Calculations on an intermediate of the gas-phase ligand exchange Nb((CH3)3CN)(N(CH3)2)3 + AlH(CH3)2 → NbH((CH3)3CN)(N(CH3)2)2 + Al(N(CH3)2)(CH3)2 (singlet, with both the old and the new bonds) with r²SCAN-D4//ωB97X-D3(BJ) (remark: not checked against measurements) yield a H − H(separated reactants) at 298 K of -151.4 kJ/mol.